Crystal & Symmetry & Functional & Remark & Result \\
\hline
CH$_{3}$CeO$_{7}$S & P4$_{1}$ & HSE06 & - & computed minimum direct band gap 4.66 eV \\
CrNdTeO$_{6}$ & P$\bar{3}$1c & HSE06 & 4f levels left out & computed minimum direct band gap 4.59 eV; computed band gap in the presence of spin-orbit coupling 4.46 eV \\
AgYCaTe$_{2}$Se & Cmcm & HSE06 & - & computed minimum direct band gap 1.79 eV; computed band gap in the presence of spin-orbit coupling 1.31 eV; computed spin-orbit-corrected direct band-gap energy 1.62 eV \\
Cd$_{2}$BaK$_{2}$O$_{4}$ & C2/m & HSE06 & - & computed minimum direct band gap 2.77 eV; computed band gap in the presence of spin-orbit coupling 2.75 eV \\